Simulation summary

Q: What does r2SCAN give for a (111)-oriented surface of HoTl₃ in Pm3̄m, no. 221 (5.4 Å film)?
A: The theoretical band gap is 0.00 eV.

Q: What does PBEsol+DMFT give for MnNiV2O7 in C2 (remark: not the ground state)?
A: The highest long-lived on-site d-electron moment in the paramagnetic (PM) phase is 4.770 μB and the maximum equal-time d-shell moment is 4.795 μB.